First-principles data

wurtzite CdO(10-10), 9.4 Å thick layer by PBE+D3(BJ) (remark: doubtful: it includes the strain energy of another functional's geometry) => surface formation energy 1.08 J/m^2; vs experiment: CdO (Fm-3m): mean surface energy = 0.5 J/m² (rough surface enthalpy from heat of dissolution of powder, heat of solution calorimetry)
BaTe3 (space group P-421m), (100) surface, 4.0 Å film by DFT (PBEsol) => surface formation energy 0.39 J/m^2